First-principles data

GGA-PBEsol predicts that a sheet of In2STe2 has a mean distance to the nearest neighbour of 2.782 Å, a height between the outermost atoms of 6.787 Å, a lattice constant a of 4.035 Å and a mean distance from the In site to its first shell of neighbours of 2.825 Å.
r2SCAN meta-GGA gives Al6PAs5 in Pm ((001) plane strained biaxially by -4.5%, remaining dimensions unchanged) a mean distance to the nearest neighbour of 2.354 Å, a shortest distance from Al to its first shell of neighbours of 2.315 Å and a longest distance from Al to its first shell of neighbours of 2.408 Å.
GGA-PBEsol predicts that a sheet of ZrS2 has a mean distance to the nearest neighbour of 2.547 Å, a height between the outermost atoms of 2.899 Å, a lattice constant a of 3.628 Å and a mean distance from the Zr site to its 6 nearest neighbours of 2.547 Å.
GGA-PBEsol predicts that In3GaAl2N6 in P3m1 (uniaxial [1-100] strain of +1.5%, laterally clamped) has a mean distance to the nearest neighbour of 1.986 Å, a shortest distance from Ga to its first shell of neighbours of 1.931 Å and a longest distance from Ga to its first shell of neighbours of 2.030 Å.